DD-PBE0 on HSE06 geometries gives a vacancy of O next to a vacancy of O in monoclinic ZrO2 in P21/c (charge +1, spin 1/2, on the O site with 4 Zr at a mean 2.21 Å and the O site with 3 Zr at a mean 2.09 Å, about C1 symmetry, nucleus: Zr with 7 O at 2.06 to 2.27 Å, 3.41 Å from the atom with the most spin) (remark: hardly checked against measurements for such a metal; the orbital term is left out, and may be large; the isotropic part lacks core polarization) a ⁹¹Zr dipolar hyperfine term T (A∥ = a_iso + 2T) of -0.38 MHz.
PBEsol on HSE06 geometries gives a pair made of an oxygen vacancy and an oxygen vacancy (V_O–V_O) in ordered Hf₀.₅Zr₀.₅O₂ in #7 (polar orthorhombic phase, Hf and Zr in alternate (001) planes, charge +1, spin 1/2, on the O site with 1 Hf and 2 Zr at a mean 2.11 Å and the O site with 2 Hf and 2 Zr at a mean 2.19 Å, about C1 symmetry, nucleus: Zr with 5 O at 2.03 to 2.29 Å, 3.93 Å from the atom with the most spin) (remark: the isotropic part lacks core polarization) a ⁹¹Zr dipolar hyperfine term T (A∥ = a_iso + 2T) of -9.72 MHz.